Calculated properties

Q: What does r2SCAN ΔSCF on r2SCAN+rVV10 geometries give for a surface Ta atom (bonded to 2 H and 10 Ta, and to 2 C of the adsorbate; 0.2 Å above the adsorbate-free surface's top heavy atom) beside reacted C2H4 (split into C2H2 (on Ta) and 2 × H (on Ta)) on adsorbate-free Ta(110) (surface coverage 0.81 nm⁻²) (remark: other products may be lower)?
A: The Ta 4f7/2 BE (vs. E_F, one-point calibration to experiment) is 22.39 eV, the Ta 4f7/2 BE shift from the substrate signal is 0.82 eV, the Ta 4f7/2 initial-state shift vs. the substrate line is 0.79 eV and the Ta 4f7/2 XPS shift due to final-state effects, measured from the substrate's own peak is 0.03 eV.

Q: What does RPBE ΔSCF on r2SCAN+rVV10 geometries give for a surface Ta atom (bonded to H and 3 N, and to C of the adsorbate; level with the adsorbate-free surface's top heavy atom) beside reacted SiMe3(NMe2) (split into C4H12NSi (on Ta), CH2 (on Ta) and H (on Ta)) on bare θ-TaN(0001), ending in Ta (surface coverage 1.12 nm⁻²) (remark: its lab check passed, but had no case like this; the surface is metastable, as it has a lower form; its calibration, in a metal, may not carry over; other products may be lower)?
A: The Ta 4f7/2 BE (vs. E_F, one-point calibration to experiment) is 22.75 eV.